HfF4(100) surface, reaction Hf* + 4 F* + C2H6(g) → Hf vacancy + HfF3(C2H5)(g) + HF(g) at a top Hf atom (originally bonded to 6 F), 1.52 nm² cell by rev-vdW-DF2//r²SCAN+rVV10 (remark: r2SCAN+rVV10 missed its lab check on which materials etch) -> overall energy of reaction per atom etched 4.96 eV
NiF2(s) in P42/mnm, etch reaction NiF2(s) + 2 CH4(g) → Ni(CH3)2(g) + 2 HF(g) by rev-vdW-DF2//r²SCAN+rVV10 (remark: only r2SCAN+rVV10 has a lab check's verdict; another spin state is close in energy) -> overall energy of reaction per atom etched 4.24 eV
NiCl2(10-14), reaction Ni* + 2 Cl* + en(g) → Ni vacancy + NiCl2(en)(g) (en = ethylenediamine) at a top Ni atom (originally bonded to 5 Cl), 1.44 nm² cell by RPBE//r²SCAN+rVV10 (remark: not checked against measurements) -> overall energy of reaction per atom etched -0.04 eV
HfF4(100), reaction Hf* + 4 F* + 3 HCOOH(g) → Hf vacancy + HfF(HCOO)3(g) + 3 HF(g) at a top Hf atom (originally bonded to 6 F), 1.52 nm² cell by HSE06-D3(BJ)//r²SCAN+rVV10 (remark: r2SCAN+rVV10 missed its lab check on which materials etch) -> overall energy of reaction per atom etched 3.70 eV
fluorinated anatase TiO2(101), with 10.3 F per nm², reaction Ti* + 4 F* + 2 Hhfac(g) → Ti vacancy + TiF2(hfac)2(g) + 2 HF(g) at a top Ti atom (originally bonded to 4 O and 2 F), 1.16 nm² cell by ωB97M-V//r²SCAN+rVV10 (remark: r2SCAN+rVV10 missed its lab check on which materials etch) -> overall energy of reaction per atom etched 3.52 eV
InF3(01-12) surface, reaction In* + 3 F* + 3 SiI4(g) → In vacancy + InI3(g) + 3 SiFI3(g) at a top In atom (originally bonded to 6 F), 1.17 nm² cell by rev-vdW-DF2//r²SCAN+rVV10 (remark: r2SCAN+rVV10 missed its lab check on which materials etch) -> overall energy of reaction per atom etched 0.03 eV
hexacoordinate site on the (01-12) face of GaF3, reaction Ga* + 3 F* + HCl(g) → Ga vacancy + GaF2Cl(g) + HF(g) at a top Ga atom (originally bonded to 6 F), 2.01 nm² cell by r²SCAN+rVV10 (remark: this method missed its lab check on which materials etch) -> overall energy of reaction per atom etched 4.25 eV
α-AlF3(01-12) + 1 AlF3, reaction Al* + 3 F* + 3 CH4(g) → Al(CH3)3(g) + 3 HF(g) at the added Al atom (originally bonded to 5 F), 1.92 nm² cell by HSE06-D3(BJ)//r²SCAN+rVV10 (remark: r2SCAN+rVV10 missed its lab check on which materials etch) -> overall energy of reaction per atom etched 8.77 eV